Calculations on the gas-phase reaction CoCp(CO) + SiH(OSiH3)3 → CoH(Si(OSiH3)3)Cp(CO) (second reactant: a molecular model of a hydride; surface modeled: silica) with ωB97X-D3(BJ) yield a Hirshfeld charge on the Co in the first reactant of 0.15 e, a H-Si distance (reacting bond in the second reactant) of 1.47 Å and a H-Si Mayer bond order (reacting bond in the second reactant) of 0.97.